{"formula": "an O vacancy with added 2 H near the interface of amorphous Al2O3 on bixbyite In2O3(001)", "case": "0.1 Å into the amorphous Al2O3 from interface 1", "xc": "DFT-HSE06", "remark": "one site in one model; one charge is only metastable; the passivant doesn't stay bonded at the defect; its depth differs with its charge; this method missed its lab check", "E(+2/+1) − EV in bixbyite In2O3 [eV]": 6.32, "E(+2/0) − EV in bixbyite In2O3 [eV]": 3.73}